Br2I2LaSc in Pm by DFT (LDA) (remark: doubtful: it includes the strain energy of another functional's geometry) -> excess enthalpy over a mechanical mixture of P21/m ScIBr and P21/m LaIBr 27.09 meV atom⁻¹
LaSc3I4Br4 in Cm by r2SCAN+D3(BJ)-ATM (remark: doubtful: the cell and its end members may not have kept one structure) -> excess enthalpy over a mechanical mixture of P21/m ScIBr and P21/m LaIBr 24.16 meV atom⁻¹